Computed values

| crystal | case | method | remark | vertical transition level relative to the valence band maximum of In₀.₅Ga₀.₅As, q = 0 → -1 [eV] | reorganisation energy released in charge state -1 after vertical charge transition from 0 [eV] | vertical transition level relative to the valence band maximum of In₀.₅Ga₀.₅As, q = -1 → 0 [eV] | reorganisation energy released in charge state 0 after vertical charge transition from -1 [eV] | ΔQ between the relaxed geometries of charge states 0 and -1 [amu^½ Å] |
|---|---|---|---|---|---|---|---|---|
| interstitial H near the Al₂O₃/In₀.₅Ga₀.₅As(110) interface | 0.3 Å into the amorphous Al2O3 from interface 2, the lower (110) face of In0.5Ga0.5As against Al2O3, bonded to 1 As at charge +1, bonded to 1 As at charge -1 | HSE06 | one site in one model; one charge is only metastable; includes a wider rearrangement of the stack; this method missed its lab check | 1.37 | 0.42 | 0.40 | 0.55 | 11.3 |